Task: estimate the PET-OMat-S (machine-learned potential) result for SrCa2In2As4 in #12.
Answer: Hill shear modulus 20.75 GPa, Young's modulus (Voigt–Reuss–Hill average) 51.84 GPa, max. Γ phonon freq. (computed cell) 210.1 cm⁻¹, energy of mixing ΔE_mix (reference states: Sr3In2As4 and Ca3In2As4, both in space group C2/m) 5.982 meV/atom, ν_VRH 0.249 and longitudinal sound velocity v_l (polycrystalline) 3.797 km/s